Calculated properties

step c-[CH(SiH)CHCHCHCH](ad) → c-[CH(Si)CHCHCHCH](ad) + H(ad) on the Si-terminated (011) facet of PtSi (b < a < c) | harmonic transition-state theory on RPBE//rev-vdW-DF2 | log₁₀ of the forward rate constant k_f (s⁻¹) at 200 °C 9.0 | log₁₀ of the forward rate constant k_f (s⁻¹) at 300 °C 9.8 | log₁₀ of the forward rate constant k_f (s⁻¹) at 400 °C 10.3 | log10 of the reverse rate constant in s⁻¹ at 300 °C, per site at unit coverages 6.3
vacancy-compensated Ga-doped Pca2₁ Hf0.5Zr0.5O2, Ga on 6.25% of cation sites and vacancies on 1.56% of O sites, (111) film, -1% biaxial strain, Hf15Zr15Ga2O63 SQS cell, homogeneous polarization switching via the tetragonal phase | r2SCAN+rVV10 (remark: not checked against measurements; the tetragonal structure is distorted) | polarization reversal barrier 43.6 meV per formula unit | energy of the switched state relative to the initial state, with the dopant sites unchanged 34.3 meV per formula unit | ferroelectric polarization P_s along c, half of the total reversal 2P_s 45.5 μC/cm2 | out-of-plane spontaneous polarisation 26.9 μC/cm2
tantalum (Ta) (space group Im-3m) | TASK (remark: not checked against measurements) | G/A (ballistic) across (001) 1.74 ×10¹⁵ S/m² | G/A (ballistic) across (110) 1.68 ×10¹⁵ S/m² | G/A (ballistic) across (111) 1.68 ×10¹⁵ S/m² | ⟨G/A⟩ in the ballistic limit, averaged over all plane normals 1.70 ×10¹⁵ S/m²
isolated system of one neutral carbon atom and one neutral yttrium atom, lowest-energy electronic solution found, vs. two non-interacting atoms | scalar-relativistic r2SCAN (remark: not checked against measurements) | interaction energy at a separation of 1.5 Å -0.848 eV | interaction energy at a separation of 1.6 Å -2.323 eV
C out-diffusion at the stepped Mo(321) surface, 1.8 C/nm², subsurface (≤ 2.15 Å deep) → surface, most stable site of each | RPBE on rescaled rev-vdW-DF2 geometries | overall electronic energy barrier (w/o ZPVE) 0.96 eV
monoclinic P21/c ZrO2 co-doped with Mg (3.12%) and Nb (6.25%) on the cation sublattice, fully relaxed Zr29Nb2MgO64 supercell, one special quasi-random structure | r2SCAN+rVV10 (remark: not checked against measurements) | shortest lattice parameter of the pseudocubic cell 5.110 Å | intermediate pseudocubic lattice constant 5.216 Å | longest pseudocubic lattice constant 5.279 Å
LiPtGa2 (space group Fm-3m), r2SCAN structure | GGA-PBEsol | Fermi velocity averaged over the Fermi surface 11.5 ×10⁵ m/s
cuprite (cuprous oxide), Au_i defect | DD-RSH-CAM (remark: this charge state isn't settled) | nearest-neighbour distance d_NN of Au (neighbour: O), charge +1 2.39 Å